## Ta$_{4}$CoNi intermetallic (#67), m/n superlattice, m = 1, n = 1
r²SCAN results
average distance from Co to its 10 nearest neighbors: 2.569 Å